Calculated properties

When a neutral missing Pd atom (next to 4 Mg, 6 Pd and 4 Sc) in Mg2ScPd3 (space group P4/mmm) (relative to the pure elements, supercell of 24 atoms) is calculated with r²SCAN, the formation energy is 2.06 eV.

We ran r²SCAN+SOC on a neutral missing Y atom (site 2 of 2) in Y8InSn5 (space group I-4) (relative to the pure elements, supercell of 28 atoms) (remark: doubtful: it includes the strain energy of another functional's geometry) and found that its formation energy is 3.05 eV.

We ran PET-OMAD-S (machine-learned potential) on a neutral Cu-on-Al antisite in ZrCuAl2 (space group C2/m) (36-atom cell, from the pure elements) and found that its formation energy is 0.40 eV.

When a neutral missing C atom (site 1 of 3) in Ti6Cr2C3N5 (space group P1) (relative to the pure elements, supercell of 32 atoms) is calculated with GGA-PBEsol, the formation energy is 0.75 eV.

When a neutral H interstitial in rock-salt YSe (space group Fm-3m) (32-atom cell, Se-rich) is calculated with GGA-PBEsol, the formation energy is -0.08 eV.

When a neutral missing La atom in Mg6La2Si3 (space group P31m) (relative to the pure elements, supercell of 66 atoms) is calculated with AM05 (remark: doubtful: it includes the strain energy of another functional's geometry), the formation energy is 3.82 eV.

We ran SevenNet-l3i5 (machine-learned potential) on a neutral missing Pd atom (8-fold site) in Sr2Pd3InSn4 (space group P-4m2) (relative to the pure elements, supercell of 30 atoms) and found that its formation energy is 1.03 eV.

We ran r²SCAN+D3(BJ) on a neutral missing As atom in TeAsI (space group C2/m) (relative to the pure elements, supercell of 36 atoms) and found that its formation energy is 1.47 eV.